PBEsol gives ZrMo2O8 (Pmn21) (+1.6% biaxial strain in the (001) plane) an elastic strain energy of 3.029 meV/atom and an average in-plane stress (σ_xx + σ_yy)/2 (tensile > 0) of 1.583 GPa.
PET-OMat-S (machine-learned potential) gives HgCd₃Te₄ (R3m) (ε_[1-100] = +2.25%, uniaxial) an average volume per atom of 37 Å3/atom.
r2SCAN predicts that AgRh₂La₂ (P2/m) (-2.4% (001) biaxial strain) has a unit cell dimension a of 3.929 angstrom, a length of lattice vector b of 3.787 angstrom, a c-axis lattice parameter of 7.960 angstrom, a crystal density of 8.553 g/cm³, a mean NN distance of 2.788 angstrom and a shortest bond length from La to its first coordination sphere of 2.795 angstrom.
rev-vdW-DF2 predicts that Ga₂In₂AsSb₃ (Pmm2) (-2% (100) biaxial strain) has a theoretical VBM–CBM gap of 0.0 eV.
BEEF-vdW predicts that Al₄MoTi₃ (C2) has a heat of formation of -0.3 eV/atom.
optB86b-vdW predicts that lithium hexafluoroplumbate(IV) (P-31m) (remark: doubtful) has a hole conductivity effective mass (directional harmonic mean) of 6.247 m_e.
PET-OMat-S (machine-learned potential) gives RuRhTa (P6₃/mmc) a wavenumber of the lowest-lying optical phonon at the Brillouin zone centre (negative if imaginary) of 17.11 cm-1.
PET-OMAD-S (machine-learned potential) predicts that TaZr₃N (Pm-3m) (remark: without LO-TO splitting) has a maximum zone-center phonon frequency (no LO-TO splitting) of 525 cm-1.
PET-OMat-S (machine-learned potential) predicts that iron palladium (I4₁/amd) (-0.5% (001) biaxial strain) has an average volume per atom of 14 Å3/atom.
r2SCAN gives O3-MoLiO₂ (pressurized to 4 GPa) a wavenumber of the lowest-lying optical phonon at the Brillouin zone centre (negative if imaginary) of 286.3 cm-1.
HISS predicts that Zn₂Cd₃S₄Te (R3m) has a theoretical VBM–CBM gap of 1.6 eV.
r2SCAN gives Cd₂PbSTe₂ (P3m1) a theoretical VBM–CBM gap of 0.8 eV.